Calculated properties

Calculations on MgCu4P2 (magnesium copper phosphide) (No. 136) with SevenNet-0 (machine-learned potential) yield a cell volume per atom of 13.5 Å^3/atom. With HSEsol, we obtain for InAl3N2As2 (Cm) a cell volume per atom of 16.3 Å^3/atom.